{"compound": "InSnO2F", "space_group": "P4mm", "method": "r2SCAN+rVV10 and r2SCAN", "elastic constant (C11) [GPa]": 141, "elastic constant (C12) [GPa]": 69.9, "elastic constant (C13) [GPa]": 49.1, "elastic constant (C33) [GPa]": 63.4, "elastic constant (C44) [GPa]": 12.5, "elastic constant (C66) [GPa]": 82.1}
{"compound": "ZnMgSeS", "space_group": "P3m1, #156", "method": "r2SCAN", "elastic constant (C11) [GPa]": 92.2, "elastic constant (C12) [GPa]": 45.9, "elastic constant (C13) [GPa]": 39.2, "elastic constant (C33) [GPa]": 114, "elastic constant (C44) [GPa]": 19.4, "elastic constant (C14) [GPa]": -0.2}
{"compound": "Cd2HgTe2Se", "space_group": "Cmc21, #36", "method": "r2SCAN+rVV10 and r2SCAN", "elastic constant (C11) [GPa]": 63.8, "elastic constant (C12) [GPa]": 38.7, "elastic constant (C13) [GPa]": 32.1, "elastic constant (C22) [GPa]": 63.6, "elastic constant (C23) [GPa]": 32.7, "elastic constant (C33) [GPa]": 76.1}
{"compound": "GaAgTeSe", "space_group": "Cc, #9", "method": "r2SCAN+rVV10 and r2SCAN", "elastic constant (C11) [GPa]": 82.7, "elastic constant (C12) [GPa]": 35.6, "elastic constant (C13) [GPa]": 47.7, "elastic constant (C22) [GPa]": 83.4, "elastic constant (C23) [GPa]": 47.9, "elastic constant (C33) [GPa]": 64.2}
{"compound": "Ta3SBr7", "space_group": "Cm", "method": "r2SCAN+rVV10 and r2SCAN", "elastic constant (C46) [GPa]": 2.3}
{"compound": "HgAg2SiSe2S2", "space_group": "C2, #5", "method": "r2SCAN", "elastic constant (C11) [GPa]": 64.2, "elastic constant (C12) [GPa]": 40.0, "elastic constant (C13) [GPa]": 37.6, "elastic constant (C22) [GPa]": 60.9, "elastic constant (C23) [GPa]": 44.1, "elastic constant (C33) [GPa]": 72.7}
{"compound": "InFe2BiO6", "space_group": "R3, #146", "method": "r2SCAN+U and HSE06", "elastic constant (C15) [GPa]": -6.7}
{"compound": "V2Te2O9", "space_group": "Fdd2, #43", "method": "r2SCAN", "elastic constant (C11) [GPa]": 75.6, "elastic constant (C12) [GPa]": 14.9, "elastic constant (C13) [GPa]": 28.1, "elastic constant (C22) [GPa]": 75.8, "elastic constant (C23) [GPa]": 15.3, "elastic constant (C33) [GPa]": 90.0}
{"compound": "SnRb2O2", "space_group": "P212121, #19", "method": "r2SCAN", "elastic constant (C44) [GPa]": 12.5, "elastic constant (C55) [GPa]": 9.6, "elastic constant (C66) [GPa]": 18.5}
{"compound": "Ga2Te2Se", "space_group": "Cc, #9", "method": "r2SCAN+rVV10 and r2SCAN", "elastic constant (C11) [GPa]": 49.9, "elastic constant (C12) [GPa]": 19.5, "elastic constant (C13) [GPa]": 9.0, "elastic constant (C22) [GPa]": 61.6, "elastic constant (C23) [GPa]": 13.3, "elastic constant (C33) [GPa]": 80.7}
{"compound": "MgSrBaAs2", "space_group": "Cmc21, #36", "method": "r2SCAN+rVV10 and r2SCAN", "elastic constant (C11) [GPa]": 81.8, "elastic constant (C12) [GPa]": 15.9, "elastic constant (C13) [GPa]": 27.8, "elastic constant (C22) [GPa]": 54.3, "elastic constant (C23) [GPa]": 34.0, "elastic constant (C33) [GPa]": 70.3}
{"compound": "Sn3BaS4", "space_group": "Pm, #6", "method": "r2SCAN+rVV10 and r2SCAN", "elastic constant (C44) [GPa]": 25.2, "elastic constant (C55) [GPa]": 20.1, "elastic constant (C66) [GPa]": 39.1, "elastic constant (C15) [GPa]": 3.5, "elastic constant (C25) [GPa]": -4.2, "elastic constant (C35) [GPa]": 2.9}
{"compound": "zinc-blende GeSi", "space_group": "F-43m", "method": "r2SCAN", "elastic constant (C11) [GPa]": 150, "elastic constant (C12) [GPa]": 52.5, "elastic constant (C44) [GPa]": 77.1}
{"compound": "NbCrCaSrO6", "space_group": "Pc, #7", "method": "r2SCAN+U and HSE06", "elastic constant (C11) [GPa]": 303, "elastic constant (C12) [GPa]": 125, "elastic constant (C13) [GPa]": 115, "elastic constant (C22) [GPa]": 299, "elastic constant (C23) [GPa]": 102, "elastic constant (C33) [GPa]": 324}
{"compound": "alpha-eucryptite (AlLiSiO4)", "method": "r2SCAN", "elastic constant (C15) [GPa]": 1.3}
{"compound": "wurtzite-stannite CdCu2SiS4", "method": "r2SCAN", "elastic constant (C11) [GPa]": 125, "elastic constant (C12) [GPa]": 63.0, "elastic constant (C13) [GPa]": 55.1, "elastic constant (C22) [GPa]": 116, "elastic constant (C23) [GPa]": 49.7, "elastic constant (C33) [GPa]": 151}
{"compound": "CdAg2SiTeS3", "space_group": "Cm, #8", "method": "r2SCAN", "elastic constant (C11) [GPa]": 87.6, "elastic constant (C12) [GPa]": 32.3, "elastic constant (C13) [GPa]": 45.8, "elastic constant (C22) [GPa]": 74.6, "elastic constant (C23) [GPa]": 43.3, "elastic constant (C33) [GPa]": 67.1}
{"compound": "Rb2Sr2C3O9", "space_group": "I213, #199", "method": "r2SCAN", "elastic constant (C11) [GPa]": 89.6, "elastic constant (C12) [GPa]": 25.0, "elastic constant (C44) [GPa]": 14.9}
{"compound": "IrTiSrO6", "space_group": "P312, #149", "method": "r2SCAN and HSE06", "elastic constant (C11) [GPa]": 213, "elastic constant (C12) [GPa]": 106, "elastic constant (C13) [GPa]": 65.4, "elastic constant (C33) [GPa]": 111, "elastic constant (C44) [GPa]": 41.0, "elastic constant (C15) [GPa]": -17.6}
{"compound": "Hf4Ca3SrO12", "space_group": "Pm, #6", "method": "r2SCAN", "elastic constant (C11) [GPa]": 282, "elastic constant (C12) [GPa]": 92.2, "elastic constant (C13) [GPa]": 123, "elastic constant (C22) [GPa]": 312, "elastic constant (C23) [GPa]": 93.8, "elastic constant (C33) [GPa]": 310}
{"compound": "K3WOS4H", "space_group": "Pmn21, #31", "method": "r2SCAN+rVV10 and r2SCAN", "elastic constant (C44) [GPa]": 10.7, "elastic constant (C55) [GPa]": 13.4, "elastic constant (C66) [GPa]": 11.6}
{"compound": "Zn2OSe", "space_group": "I-42d, #122", "method": "r2SCAN", "elastic constant (C11) [GPa]": 122, "elastic constant (C12) [GPa]": 83.1, "elastic constant (C13) [GPa]": 86.8, "elastic constant (C33) [GPa]": 131, "elastic constant (C44) [GPa]": 57.1, "elastic constant (C66) [GPa]": 43.9}
{"compound": "NiAlS2", "space_group": "I212121", "method": "r2SCAN+U and HSE06", "elastic constant (C44) [GPa]": 47.8, "elastic constant (C55) [GPa]": 26.7, "elastic constant (C66) [GPa]": 46.3, "elastic constant (C15) [GPa]": -15.1, "elastic constant (C25) [GPa]": 7.2, "elastic constant (C35) [GPa]": 10.6}
{"compound": "Hg2MgTe3", "space_group": "Cmc21, #36", "method": "r2SCAN+rVV10 and r2SCAN", "elastic constant (C44) [GPa]": 10.7, "elastic constant (C55) [GPa]": 10.3, "elastic constant (C66) [GPa]": 11.4}
{"compound": "Ba2Te2O5", "space_group": "Pm, #6", "method": "r2SCAN", "elastic constant (C46) [GPa]": 6.1}
{"compound": "tetragonal GaAgS2", "method": "r2SCAN", "elastic constant (C11) [GPa]": 90.4, "elastic constant (C12) [GPa]": 60.6, "elastic constant (C13) [GPa]": 59.8, "elastic constant (C33) [GPa]": 79.4, "elastic constant (C44) [GPa]": 23.8, "elastic constant (C66) [GPa]": 33.0, "observed": "C11 87.9 GPa (tetragonal, single crystal, 298 K), C12 58.4 GPa (chalcopyrite, Brillouin scattering), C13 59.2 GPa (tetragonal, single crystal, 298 K), C33 75.8 GPa (tetragonal, single crystal, 298 K), C44 24.1 GPa (chalcopyrite, Brillouin scattering), C66 30.8 GPa (tetragonal, single crystal, 298 K)"}
{"compound": "AgInGeS4", "space_group": "I-4", "method": "r2SCAN+rVV10 and r2SCAN", "elastic constant (C16) [GPa]": -0.2}
{"compound": "half-Heusler BiPdSc", "method": "r2SCAN", "elastic constant (C11) [GPa]": 141, "elastic constant (C12) [GPa]": 74.6, "elastic constant (C44) [GPa]": 47.7}
{"compound": "Cu2B2Se3S", "space_group": "C2", "method": "r2SCAN", "elastic constant (C46) [GPa]": -3.3}
{"compound": "Sc3GaO6", "space_group": "Cmc21", "method": "r2SCAN", "elastic constant (C11) [GPa]": 347, "elastic constant (C12) [GPa]": 79.9, "elastic constant (C13) [GPa]": 98.4, "elastic constant (C22) [GPa]": 293, "elastic constant (C23) [GPa]": 91.7, "elastic constant (C33) [GPa]": 400}
{"compound": "RhFeTeO6", "space_group": "P42nm, #102", "method": "r2SCAN+U and HSE06", "elastic constant (C11) [GPa]": 263, "elastic constant (C12) [GPa]": 200, "elastic constant (C13) [GPa]": 156, "elastic constant (C33) [GPa]": 450, "elastic constant (C44) [GPa]": 99.6, "elastic constant (C66) [GPa]": 202}
{"compound": "Co3Sb4O6F6", "space_group": "R3, #146", "method": "r2SCAN+U and HSE06", "elastic constant (C15) [GPa]": 1.8}